At the GW (G0W0 from PBE) level, SrCa₂F₆ [P3̄m1, no. 164] shows a theoretical band gap of 10.34 eV.